r2SCAN + spin-orbit coupling run on ordered ZnSn0.5Si0.5N2 [No. 82], negative charge carriers (e⁻) finished: S (600 K, doping 1e+18 cm⁻³) = -388 μV K⁻¹, S (600 K, doping 1e+19 cm⁻³) = -199 μV K⁻¹, S (600 K, doping 1e+20 cm⁻³) = -66 μV K⁻¹
r2SCAN + spin-orbit coupling run on Rb2Hg2PdBr8 [C2/m], electrons finished: S (600 K, doping 1e+18 cm⁻³) = -706 μV K⁻¹, S (600 K, doping 1e+19 cm⁻³) = -507 μV K⁻¹, S (600 K, doping 1e+20 cm⁻³) = -308 μV K⁻¹, S (600 K, doping 1e+21 cm⁻³) = -99 μV K⁻¹
HSE06 + spin-orbit coupling run on Ti2Ba3O7 [No. 42], negative charge carriers (e⁻) finished: S (600 K, doping 1e+18 cm⁻³) = -658 μV K⁻¹, S (600 K, doping 1e+19 cm⁻³) = -460 μV K⁻¹, S (600 K, doping 1e+20 cm⁻³) = -264 μV K⁻¹, S (600 K, doping 1e+21 cm⁻³) = -82 μV K⁻¹
r2SCAN + spin-orbit coupling run on AgVTeO6 [P-31c], electrons (remark: The undoped crystal's own electrons and holes change the coefficient by 10 μV/K or more up to 10¹⁹ per cm³ at 300 K, up to 10²⁰ at 600 K and up to 10²⁰ at 900 K, and the second set's often at heavier doping and lower temperature too. Those values hang on the gap, and on giving electrons and holes the same relaxation time. r2SCAN usually makes a gap too narrow. HSE06 gives these bands a gap of 1.08 eV) finished: S (600 K, doping 1e+18 cm⁻³) = -62 μV K⁻¹, S (600 K, doping 1e+19 cm⁻³) = -77 μV K⁻¹, S (600 K, doping 1e+20 cm⁻³) = -158 μV K⁻¹, S (600 K, doping 1e+21 cm⁻³) = -74 μV K⁻¹
HSE06 + spin-orbit coupling run on Ag4TiSe4 [I-42m], holes finished: S (600 K, doping 1e+18 cm⁻³) = 680 μV K⁻¹, S (600 K, doping 1e+19 cm⁻³) = 482 μV K⁻¹, S (600 K, doping 1e+20 cm⁻³) = 287 μV K⁻¹, S (600 K, doping 1e+21 cm⁻³) = 120 μV K⁻¹
r2SCAN + spin-orbit coupling run on V4Bi3YO16 [No. 21], negative charge carriers (e⁻) finished: S (600 K, doping 1e+18 cm⁻³) = -737 μV K⁻¹, S (600 K, doping 1e+19 cm⁻³) = -538 μV K⁻¹, S (600 K, doping 1e+20 cm⁻³) = -340 μV K⁻¹, S (600 K, doping 1e+21 cm⁻³) = -140 μV K⁻¹
HSE06 + spin-orbit coupling run on CsCl-type AgF, hole-type charge carriers finished: S (600 K, doping 1e+18 cm⁻³) = 841 μV K⁻¹, S (600 K, doping 1e+19 cm⁻³) = 643 μV K⁻¹, S (600 K, doping 1e+20 cm⁻³) = 445 μV K⁻¹, S (600 K, doping 1e+21 cm⁻³) = 254 μV K⁻¹
HSE06 + spin-orbit coupling run on Zr2TiPd4Sb4 [I-42m], holes finished: S (600 K, doping 1e+18 cm⁻³) = 617 μV K⁻¹, S (600 K, doping 1e+19 cm⁻³) = 423 μV K⁻¹, S (600 K, doping 1e+20 cm⁻³) = 232 μV K⁻¹, S (600 K, doping 1e+21 cm⁻³) = 98 μV K⁻¹
r2SCAN + spin-orbit coupling run on Mg(H2PO4)2·4H2O [P-1], electrons finished: S (600 K, doping 1e+18 cm⁻³) = -495 μV K⁻¹, S (600 K, doping 1e+19 cm⁻³) = -299 μV K⁻¹, S (600 K, doping 1e+20 cm⁻³) = -125 μV K⁻¹
HSE06 + spin-orbit coupling run on Sn3O4 [No. 135], hole-type charge carriers finished: S (600 K, doping 1e+18 cm⁻³) = 715 μV K⁻¹, S (600 K, doping 1e+19 cm⁻³) = 517 μV K⁻¹, S (600 K, doping 1e+20 cm⁻³) = 320 μV K⁻¹, S (600 K, doping 1e+21 cm⁻³) = 134 μV K⁻¹
r2SCAN + spin-orbit coupling run on MgI2O6 [No. 4], negative charge carriers (e⁻) finished: S (600 K, doping 1e+18 cm⁻³) = -711 μV K⁻¹, S (600 K, doping 1e+19 cm⁻³) = -513 μV K⁻¹, S (600 K, doping 1e+20 cm⁻³) = -316 μV K⁻¹, S (600 K, doping 1e+21 cm⁻³) = -128 μV K⁻¹
HSE06 + spin-orbit coupling run on Bi2Te2Se [No. 11], hole-type charge carriers finished: S (600 K, doping 1e+18 cm⁻³) = -136 μV K⁻¹, S (600 K, doping 1e+19 cm⁻³) = -75 μV K⁻¹, S (600 K, doping 1e+20 cm⁻³) = 215 μV K⁻¹, S (600 K, doping 1e+21 cm⁻³) = 84 μV K⁻¹